Simulation summary

r2SCAN+rVV10 run on GaN(10-10), with one F on each top Ga and one H on each top N, surface F atom (bonded to Hf of the adsorbate; accepting an H bond from N; 0.8 Å above the adsorbate-free surface's top heavy atom) beside reacted HfCl4 (turned into Cl4FHf (with F from the slab, on F and Ga)), θ = 1.01 nm⁻² (remark: other products may be lower) finished: distance from surface F to the bonded Hf atom of the adsorbate = 1.95 Å, H···A distance as acceptor A in N–H···A = 2.17 Å
r2SCAN+rVV10 run on monoclinic HfO2 (-111) surface after fluorination (18.3 × 10¹⁴ F atoms/cm²), surface F atom (bonded to Hf; 0.5 Å below the adsorbate-free surface's top heavy atom) beside intact adsorbed BF3, θ = 0.76 nm⁻² (remark: the surface is metastable, as it has a lower form; a bond of the surface opens) finished: d(F–Hf) = 1.91 Å